{"formula": "Ta9Ni2S6", "sg": "P-62m", "case": "Se substituting for S (4-fold site), 5.56% Se", "xc": "HSE06", "density of states within about 0.4 eV of the Fermi level [states/eV per atom]": 0.288}